DFT results

Within B3LYP-D4/C-PCM, the second intermediate in the aqueous cleavage of the Si-O bond of SiF3-OSi(NH2)3 (a cluster model of silicon oxynitride) by H3PO4 (3 further explicit waters, etchant at 1 mol/L, associative path; at this point: adduct) is found to have a Si–O(leaving group) distance of 1.749 Å. Within B3LYP-D4/C-PCM, the first reaction intermediate formed when H₃PO₄ breaks the Si-O bond of Si(OH)₂F-OSiH₃ (a model cluster for SiO₂) in water (2 further explicit waters, etchant at 1 mol/L, associative path; at this point: adduct) is found to have a Si–O(leaving group) distance of 1.647 Å. Within ωB97X-D3(BJ), the gas-phase protolysis SiBr3OCH3 + CH3OH → SiBr2(OCH3)2 + HBr is found to have a length of the newly formed Si–O bond in the first product of 1.61 Å, a Si–O Mayer bond order in the first product (new bond) of 1.31, a Hirshfeld atomic charge of silicon in product 1 of 0.43 e, an interatomic distance R(H-Br) of the newly created bond in the second product of 1.42 Å and a Mayer bond order of the new H-Br bond in the second product of 0.99.